DFT results

HSE12s predicts that the (010) face of Cu2SiS3 (space group Fdd2) (5.5 Å thick film) has an ionization potential (IP) of 6.25 eV. PBEsol+D3(BJ) gives the (010) surface of RbTlCdSe2 (space group C2/m) (4.4 Å film) an ionization potential (IP) of 3.86 eV. N12 gives the (101) face of scheelite-type yttrium orthovanadate (space group I41/a) (4.6 Å thick film) an ionization potential (IP) of 6.78 eV. r2SCAN+D3(BJ) gives the (001) face of MgB2C2 (space group Pnnm) (5.5 Å thick film) an ionization potential (IP) of 5.25 eV. HSE06 hybrid DFT predicts that a sheet of SnBr2 (space group P-3m1) (4 layers) has an ionization potential (IP) of 6.79 eV. optB88-vdW gives the (010) face of SnLiBr3 (space group P21/m) (6.5 Å thick film) an ionization potential (IP) of 6.19 eV. DFT (PBEsol) gives a sheet of W2MoS4Te2 (remark: doubtful) an ionization potential (IP) of 4.83 eV. r2SCAN+D3(BJ) predicts that the (010) face of ordered In0.4Al0.6P0.6As0.4 (space group Cm) (8.1 Å thick film) has an ionization potential (IP) of 5.63 eV. DFT (PBEsol) predicts that the (11-20) face of barium nickelate (space group P63mc) (8.4 Å thick film) has an ionization potential (IP) of 4.87 eV. r2SCAN meta-GGA gives the (11-20) face of NiMg2O3 (space group P-3m1) (7.5 Å thick film) an ionization potential (IP) of 4.08 eV. r2SCAN+SOC gives the (010) surface of Ag2HgSiSe3Te (space group Cm) (12.5 Å film) an ionization potential (IP) of 5.72 eV. HISS gives the (010) face of BiOsSe (space group P21/c) (12.8 Å thick film) an ionization potential (IP) of 4.92 eV.